Simulation summary

amorphous SiO₂ with Si-bound CH₃ groups at an areal density of 4.1 nm⁻², reaction MoCl5 → MoCl4(CH3)* + Cl* (in which the surface's Si-C bond parts, with what it took from the surface in brackets), lateral cell area 1.45 nm², under 10 Pa of gas by transition-state theory on r2SCAN+rVV10 (remark: this method missed its lab check on sticking probabilities; may include the release of crowding strain; one patch of a glass that a learned potential made; the slab may have a lower form) → Arrhenius activation energy of the reaction from the adsorbed state at 250 °C 2.13 eV, log₁₀ of the Arrhenius prefactor for the surface reaction starting from the adsorbed state, in s⁻¹, at 250 °C 11.4, log10[k(250 °C)/s⁻¹] for the adsorbed precursor state reacting -9.1, log10(k_−1/s⁻¹) for the reverse step at 250 °C -8.9, log10 of the reaction probability per impingement at T = 250 °C -21.9